DFT results

At the optB88-vdW level, Mg7Si4O14(OH)2 (C2, #5) shows a formation energy of -2.84 eV atom⁻¹.

At the DFT (LDA) level, Ca10Ge16B6O51 (Pba2, #32) shows a formation energy of -2.58 eV atom⁻¹.